DFT results

Q: What does DFT (LDA) give for CuGa2PSe2 (I-4m2)?
A: The atomic volume is 20.6 Å^3/atom.

Task: estimate the DFT-HSE06 result for Co3HfB2 (P6/mmm, #191) (on the lattice of VCo3B2).
Answer: net magnetic moment μ 0.23 μB/atom

Q: What does DFT-r2SCAN give for InLa2Te (R-3m, #166)?
A: The mean density of states in a window of roughly ±0.2 eV centred on EF is 0.514 states/eV per atom, the mean carrier speed at the Fermi energy is 4.423 10⁵ m/s, the shear modulus (VRH average) is 21.39 GPa, the polycrystalline Young's modulus (Hill) is 56.02 GPa, the elastic stiffness c11 is 73.61 GPa and the elastic stiffness c12 is 26.62 GPa.

Q: What does DFT-r2SCAN give for InFe4Ti (F-43m, #216) (remark: doubtful)?
A: The calculated band gap Eg is 0.00 eV.

Task: estimate the RS-DDH result for BaSr2Sc4O9 (R-3m).
Answer: calculated minimum vertical band gap 4.762 eV

Q: What does DFT-r2SCAN give for Y6As5S (C2/m) (+2% biaxial strain in the (001) plane)?
A: The atomic volume is 24.7 Å^3/atom.

Task: estimate the DFT (LDA) result for Ge5C7 (Cm, #8) (-1.2% biaxial strain in the (001) plane) (remark: doubtful).
Answer: ΔE vs. the undeformed cell 3.764 meV atom⁻¹

Q: What does DFT-PBEsol give for Al6GaSb4As3 (R3m, #160) (+3% biaxial strain in the (0001) plane, other dimensions held) (remark: doubtful: the gap is so narrow that the bands may be crossed or inverted)?
A: The calculated minimum vertical band gap is 0.057 eV.